the reaction IrH(PF3)* → IrH* + PF3* on Ir(111) by RPBE//rev-vdW-DF2 (remark: this method puts whole depositions too far uphill) -> reaction energy with each species adsorbed separately 0.28 eV
a-TiSi₂O₆, reaction Ti-O + H2O → Ti-OH + H-O of one molecule with one Ti-O bond, at one 1.81 Å bond picked as typical, with the attacked Ti bonded to 4 O, and the leaving O to 1 Si and 1 Ti at an angle of 155° to the bond by r2SCAN on r2SCAN+rVV10 geometries (remark: the same calculation in r2SCAN+rVV10 missed its lab check on reaction energies; a learned potential made the glass; the search is unsure in glasses with a metal; the attacked bond doesn't fully break) -> E(product) − E(empty glass) − E(free molecule) 0.23 eV
Si(111) with one Cl on each top Si atom, etch step (*Si)2SiCl2 → the surface without it + SiCl2(g) (SiCl2 leaving; once the site has reacted with 1 HCl), 1.15 nm² cell by rev-vdW-DF2//r2SCAN+rVV10 (remark: r2SCAN+rVV10 missed its lab check on desorption; includes the strain of a crowded layer) -> overall reaction energy to the desorbed products 1.68 eV, energy of the desorbed gaseous product relative to its adsorbed state 0.38 eV
the reaction Al(acac)(CH3)* → Al(CH3)* + acac* on Ru(10-15), acac: acetylacetonate by rev-vdW-DF2 (remark: this method puts whole depositions too far uphill) -> reaction energy with each species adsorbed separately 0.11 eV
the reaction HCOO* → CO2* + H* on Mo(110) by optB88-vdW//rev-vdW-DF2 (remark: not checked against measurements) -> reaction energy with each species adsorbed separately -0.09 eV
amorphous SiO2, reaction Si-O + HCl → Si-Cl + H-O of one molecule with one Si-O bond, at one 1.63 Å bond picked for a low transition state, with the attacked Si bonded to 4 O, and the leaving O to 2 Si at an angle of 122° to the bond by rev-vdW-DF2 on r2SCAN+rVV10 geometries (remark: the same calculation in r2SCAN+rVV10 missed its lab check on reaction energies; a learned potential made the glass) -> E(product) − E(empty glass) − E(free molecule) 0.36 eV
Cl loss from SiCl₂N(C(CH₃)(NCH(CH₃)₂))(CH(CH₃)₂)* to give SiClN(C(CH₃)(NCH(CH₃)₂))(CH(CH₃)₂)* + Cl* on NiSi(111) (Ni/Si-terminated) by rev-vdW-DF2 (remark: not checked against measurements; the surface itself rearranges) -> reaction energy with each species adsorbed separately -0.69 eV
the reaction Ni(CH3N(CH3)CH2C(CH3)O)(dmap)* → Ni(dmap)* + CH3N(CH3)CH2C(CH3)O* on Ni-terminated δ-Ni2Si(100) (axes b < a < c), dmap: 1-dimethylamino-2-propoxide by rev-vdW-DF2 (remark: this method puts whole depositions too far uphill) -> reaction energy with each species adsorbed separately -0.66 eV
surface reaction SiCl₂F(ads) → SiCl₂(ads) + F(ads) on C49-TiSi₂(021) with Si termination (lattice parameters a < c < b) by RPBE//rev-vdW-DF2 (remark: not checked against measurements) -> reaction energy with each species adsorbed separately 0.06 eV
a-Si₃N₄ surface model with 4.3 NH₂ sites and 4.3 NH sites per nm², etch step (*N)3Si(NH2) + HF(g) → (*N)2SiF(NH2) + *NH (HF breaking the Si-N back bond), at the Si that starts bonded to N at 1.72, N at 1.75, N at 1.77 and N at 1.77 Å, whose 1.77 Å bond breaks, 1.16 nm² cell by HSE06-D3(BJ)//r2SCAN+rVV10 (remark: not checked against measurements; its edge-sharing tetrahedra may be unusually reactive; one patch of a glass that a learned potential made; one site of one small amorphous model; the surface is metastable, as it has a lower form) -> relative energy of the product (separated reactants = 0) -1.05 eV
cleavage of one Al–Cl bond in adsorbed Al(CH₃CH(CH₂)CH₃)Cl₂ to give adsorbed Al(CH₃CH(CH₂)CH₃)Cl and Cl on Al-terminated Al₃Ti(110) by RPBE//rev-vdW-DF2 (remark: this method puts whole depositions too far uphill) -> reaction energy with each species adsorbed separately 0.06 eV
reaction cyclo[CCCCHCH]* → CCHCHCC* on Sc/Si-terminated ScSi(010) (axes c < a < b) by r2SCAN+rVV10//rev-vdW-DF2 (remark: not checked against measurements) -> reaction energy with each species adsorbed separately 0.88 eV
reaction Rh(acac)(cod)* + O* → Rh(CH3C(O)CHC(CH2)O)(cod)* + OH* on Rh(211), acac: acetylacetonate, cod: 1,5-cyclooctadiene by rev-vdW-DF2 (remark: this method puts whole depositions too far uphill) -> reaction energy with each species adsorbed separately -1.20 eV
N₂H₄* → 2 NH₂* on Hf/N-terminated HfN(100) by r2SCAN+rVV10//rev-vdW-DF2 (remark: not checked against measurements; the program warned about an electronic state) -> reaction energy with each species adsorbed separately -3.13 eV
amorphous Al2O3 with 7.2 OH per nm², reaction OH* + MeSH → SMe* + H2O (MeSH = methanethiol), 1.11 nm² cell by r2SCAN+rVV10 (remark: not checked against measurements; one patch of a glass that a learned potential made; the product isn't quite the equation's; the slab has a lower form) -> net reaction energy with reactants and products at infinite separation 0.18 eV
surface dissociation step AlClF* + * → AlCl* + F* on Al/Ni-terminated NiAl(110) by r2SCAN+rVV10//rev-vdW-DF2 (remark: this method puts whole depositions too far uphill) -> reaction energy with each species adsorbed separately 0.88 eV
Ge(111) with one Cl on each top Ge atom, etch step (*Ge)2GeCl2 → the surface without it + GeCl2(g) (GeCl2 leaving; once the site has reacted with 1 HCl), 1.25 nm² cell by RPBE//r2SCAN+rVV10 (remark: not checked against measurements; includes the strain of a crowded layer) -> energy change of the surface reaction up to the adsorbed products, without desorption -0.38 eV
amorphous WO₃ with 4.1 × 10¹⁴ OH/cm² (model of W native oxide), reaction O-H* + SiMe2(NMe2)2 → O-SiMe2(NMe2)* + HNMe2 (with further changes of bonds; SiMe2(NMe2)2 = bis(dimethylamino)dimethylsilane), 1.46 nm² cell by rev-vdW-DF2//r2SCAN+rVV10 (remark: not checked against measurements; one patch of a glass that a learned potential made; other bonds change too) -> final-state energy with products adsorbed, relative to reactants at infinite separation -2.01 eV, net reaction energy with reactants and products at infinite separation -1.57 eV, energy cost of desorbing the volatile by-product 0.44 eV
amorphous SiOCN with 11% H (modelled as Si40O40N18C10H14), reaction Si-N + H2O → Si-OH + H-N of one molecule with one Si-N bond, at one 1.72 Å bond picked as typical, with the attacked Si bonded to 2 O and 2 N, and the leaving N to 3 Si at angles of 122° and 127° to the bond by r2SCAN on r2SCAN+rVV10 geometries (remark: the same calculation in r2SCAN+rVV10 missed its lab check on reaction energies; the glass is a bond-switching model; the attacked bond doesn't fully break) -> E(product) − E(empty glass) − E(free molecule) 1.24 eV
the reaction Al(CH3CH(CH2)CH3)2(CH3CH(CH3)O)* → Al(CH3CH(CH2)CH3)(CH3CH(CH3)O)* + CH3CH(CH2)CH3* on Al-terminated γ-TiAl(110) by RPBE//rev-vdW-DF2 (remark: this method puts whole depositions too far uphill) -> reaction energy with each species adsorbed separately -0.50 eV
process MoO₂(NH₂)Cl(a) → MoO₂(HCl)(NH)(a) on a β-Mo₂N(001) slab terminated by Mo/N by rev-vdW-DF2 (remark: this method puts whole depositions too far uphill) -> reaction energy with each species adsorbed separately 2.71 eV
dissociation of adsorbed SiCl₂SiCl₃ into adsorbed SiCl₃ and SiCl₂ on the Si-terminated NiSi₂(111) surface by optB88-vdW//rev-vdW-DF2 (remark: not checked against measurements) -> reaction energy with each species adsorbed separately -0.24 eV
N atom transfer from adsorbed CH₃C(CH₂)(CH₃)N to the Si-terminated Mo₅Si₃(110) surface, leaving CH₃C(CH₂)CH₃* by optB88-vdW//rev-vdW-DF2 (remark: not checked against measurements) -> reaction energy with each species adsorbed separately -0.25 eV
elementary step CH₃CNC(CH₂)CH₂* + * → CH₂C(CH₂)NCCH₂* + H* on θ-CuAl₂(001) with Al termination by rev-vdW-DF2 (remark: not checked against measurements; the surface itself rearranges) -> reaction energy with each species adsorbed separately 0.28 eV